{"formula": "ZrGeSi₂O₈", "sg": "C2", "xc": "revPBE", "enthalpy of formation [eV per atom]": -2.5}